β-Si₃N₄ (space group P6₃/m), nitrogen–silicon divacancy (Vac_N–Vac_Si), N site in a shell of 3 Si, mean radius 1.74 Å, charge states -1 and -2 with net moments of 0 μB and 1 μB respectively, the -2 state being metastable | HSE06 (remark: a lower electronic state was found; one charge is never the lowest (negative U); such energies were too low in their lab check) | vertical emission energy for recombination of a conduction band electron with the defect in charge state -1: 0.08 eV | optical ionization energy (vertical) for electron detrapping from charge -2: 5.54 eV | classical (Franck-Condon) emission energy for radiative hole capture at charge -2: 0.23 eV | vertical photoionisation energy for hole release from charge state -1: 5.69 eV
organosilica glass (SiCOH) with Si:CH3 = 3:1 (model composition Si₃₀C₁₀O₅₅H₃₀), reaction Si-O + H2O → Si-OH + H-O of one molecule with one Si-O bond, one site picked for a low-lying TS, d(Si–O) = 1.64 Å, ∠Si–O–Si = 124°, attacked Si bound to 3 O + 1 C, leaving O to 2 Si | r2SCAN on r2SCAN+rVV10 geometries (remark: not checked against measurements; the glass is a bond-switching model) | energy of the pre-reaction complex relative to the gas-phase molecule and the bare glass: -0.35 eV
(OH + H)/Ge(100)-(2×1) (one pair per dimer, all OH on one side of the row), C atom (in C3H9Si; bonded to 3 H and Si; one of 3 alike) of reacted SiMe3Cl (split into C3H9Si (on O) and Cl (with no bond to the surface)), adsorbed at an areal density of 0.78/nm² | r2SCAN+rVV10 (remark: other products may be lower) | bond distance R(C–H): 1.09 Å | bond distance R(C–Si): 1.85 Å | height h above the top non-H atom of the adsorbate-free slab: 2.8 Å
bare W(110), etch step HF(g) → F (on 1 W) + H (on 2 W) (HF breaking its H-F bond), 1.13 nm² cell | r2SCAN+rVV10 | r(F-H) at the TS, bond broken: 1.14 Å | lower-bound estimate of the imaginary harmonic frequency at the transition state: 898 cm-1
bare C54-TiSi₂(001) slab, tricarbonyl(trimethylenemethane)ruthenium adsorbed on a full inhibitor layer of acetylacetone (enol) (bound by Hacac → C5H7O2* + H*; 2.6 per nm²), slab cell with a surface area of 1.57 nm² | transition-state theory on rev-vdW-DF2//r2SCAN+rVV10 (remark: not checked against measurements; the slab has a lower form; with estimated vibrations) | common logarithm of k_des in s⁻¹ for the molecularly adsorbed species leaving intact at 150 °C: 12.6
aqueous-phase F⁻ attack that cleaves the Si–N bond of the SiN_x model cluster SiF₃-NHSiH₃, no further explicit waters, etchant at 1 mol/L, associative path | DLPNO-CCSD(T)/CBS//B3LYP-D4 plus ωB97M-V/SMD solvation (remark: this method missed its lab check; with so few waters the separated reactants lie too high, so the etchant seems too reactive) | Gibbs free energy of association of the separated reactants into the reactant complex at 25 °C: -22.7 kJ/mol | ΔG of TS1 for Si-F bond formation at 25 °C with respect to the separate reactants: -8.8 kJ/mol | ΔG(INT) vs. separated reactants (adduct, 25 °C): -116.6 kJ/mol | ΔG(separated reactants → product complex) at 25 °C: 92.8 kJ/mol
MoO₂Cl adsorbed on the Si-terminated (112) surface of tetragonal MoSi₂ | rev-vdW-DF2 (remark: this method missed its lab check on binding energies; the surface itself rearranges) | free energy of adsorption with harmonic vibrational contributions at 200 °C and 10 Pa: -3.31 eV | free energy of adsorption with harmonic vibrational contributions at 300 °C and 10 Pa: -3.01 eV | free energy of adsorption with harmonic vibrational contributions at 400 °C and 10 Pa: -2.71 eV
SiH(CH₃)₃ + SiH₂ → CH₃SiH₂SiH(CH₃)CH₃ (insertion, gas phase) | transition-state theory with Eckart tunneling on r2SCAN-D4//ωB97X-D3(BJ) (remark: the same calculation in ωB97M-V missed its lab check on rates; may be far slower at low pressure) | log₁₀ of the rate coefficient in cm³ molecule⁻¹ s⁻¹ at 100 °C in the high-pressure limit: -16.3 | log₁₀ of the rate coefficient in cm³ molecule⁻¹ s⁻¹ at 200 °C in the high-pressure limit: -15.8 | log₁₀ of the rate coefficient in cm³ molecule⁻¹ s⁻¹ at 300 °C in the high-pressure limit: -15.4 | log₁₀ of the rate coefficient in cm³ molecule⁻¹ s⁻¹ at 400 °C in the high-pressure limit: -15.1